DFT results

1. CaI2 (P-3m1): r2SCAN+rVV10 effective mass of conduction electrons within the a–b plane 0.56 m_0, effective mass of electrons along the crystallographic c axis 2.9 m_0
2. RbNaNpBr6 (P-31c): r2SCAN+rVV10 effective mass of conduction electrons within the a–b plane 36 m_0, effective mass of electrons along the crystallographic c axis 22 m_0
3. clinopyroxene CaZnGe2O6 (C2/c): r²SCAN electron eff. mass (14° off the (100) normal) 0.35 m_0, m_e* (14° from [001]) 0.36 m_0, effective electron mass in the b direction 0.38 m_0
4. C18H18AuN6NaO2S6 (P-1): r2SCAN+rVV10 effective electron mass in the b direction 3.7 m_0
5. Rb2AgAsS4 (P-1): r2SCAN+rVV10 effective electron mass along a direction 6° from [010] 0.41 m_0, electron effective mass m_e* at 19° from a 0.79 m_0, effective mass of electrons at an angle of 6° to the normal of the ab plane 1.2 m_0
6. C13H14Cl2CoN2 (Imm2): r2SCAN+rVV10 effective electron mass in the b direction 11 m_0
7. C3H3N3S3 (P-1): r2SCAN+rVV10 electron effective mass m* along a direction tilted 18° from the reciprocal axis b* 1.8 m_0, m_e* at 27° from [10−1] 1.8 m_0, m_e* at 10° from [1−11] 3.6 m_0
8. Cs2Ce3Br8 (P-1): r2SCAN+U electron effective mass m_e* at 4° from a 1.4 m_0, effective electron mass in the b direction 24 m_0
9. BaLaAuTe3 (Pnma): r2SCAN+rVV10 effective electron mass in the b direction 0.43 m_0, electron m* (∥ a) 1.1 m_0, effective mass of electrons along the crystallographic c axis 1.5 m_0
10. FrAs4O6I (P6/mmm): r2SCAN+rVV10 effective mass of conduction electrons within the a–b plane 0.32 m_0, effective mass of electrons along the crystallographic c axis 1.0 m_0
11. vimsite (calcium metaborate dihydrate): r²SCAN electron eff. mass (14° off the (100) normal) 0.53 m_0, effective electron mass in the b direction 0.58 m_0, m_e* (14° from [001]) 0.59 m_0
12. VI2·2H2O (P-1): r2SCAN+U+rVV10 electron m* (∥ a) 0.83 m_0, m_e* at 16° from [011] 8.4 m_0, m_e* at 16° from [01−1] 42 m_0
13. Li2CaRuCl8 (P-1): r2SCAN+rVV10 m_e* (5° from [001]) 43 m_0
14. NaAsTeO5 (P-1): r²SCAN effective electron mass along a direction 19° from [010] 0.71 m_0, electron effective mass m_e* at 4° from a 1.2 m_0, effective mass of electrons at an angle of 6° to the normal of the ab plane 2.3 m_0
15. Ba2Zn(BO3)2 (R-3m): r²SCAN effective mass of conduction electrons within the a–b plane 0.50 m_0, effective mass of electrons along the crystallographic c axis 0.43 m_0
16. Na2Ti(PO4)2 (P-3): r²SCAN effective mass of conduction electrons within the a–b plane 5.4 m_0
17. RbLi(BH4)2 (Cmc21): r²SCAN effective electron mass in the b direction 0.48 m_0, electron m* (∥ a) 0.54 m_0, effective mass of electrons along the crystallographic c axis 1.2 m_0
18. MgMnInCl5 (C2/c): r2SCAN+U+rVV10 m_e* at 6° from [101] 0.87 m_0, m_e* at 10° from [10−1] 2.1 m_0, effective electron mass in the b direction 4.7 m_0
19. Cs4La3USe8 (R-3m): r2SCAN+rVV10 effective mass of conduction electrons within the a–b plane 0.57 m_0, effective mass of electrons along the crystallographic c axis 0.64 m_0
20. C8H11Cl2N3O4 (P-1): r2SCAN+rVV10 m_e* (17° from [001]) 1.5 m_0, electron eff. mass (17° off the (100) normal) 2.3 m_0, electron effective mass m* along a direction tilted 5° from the reciprocal axis b* 36 m_0
21. CaMnTeO6 (P-31c): r2SCAN+U effective mass of conduction electrons within the a–b plane 14 m_0
22. KCu2H3 (Cmcm): r²SCAN effective mass of electrons along the crystallographic c axis 0.25 m_0, electron m* (∥ a) 0.55 m_0, effective electron mass in the b direction 0.68 m_0
23. palladium selenite (C2/m): r2SCAN+rVV10 effective electron mass in the b direction 0.73 m_0, electron effective mass m_e* at 19° from a 0.93 m_0, effective mass of electrons at an angle of 19° to the normal of the ab plane 7.1 m_0
24. K2ZnGeBr6 (R3): r2SCAN+rVV10 effective mass of conduction electrons within the a–b plane 0.64 m_0, effective mass of electrons along the crystallographic c axis 0.60 m_0